monoclinic Fr$_{4}$Mg$_{2}$SeS$_{3}$ [Cm, No. 8] by HSE06 hybrid DFT -> volume 36.3 Å³/atom
orthorhombic Ca$_{2}$CdO$_{3}$ (0 0 1) surface [Immm, No. 71], film thickness 20.0 Å by HISS -> electron affinity 1.28 eV